First-principles data

With DFT (PBE), we obtain for Co<sub>4</sub>NiPtRu<sub>2</sub> (space group P2/m) ((010) biaxial strain, ε = -1.5%) a volume of 12.2 Å3/atom.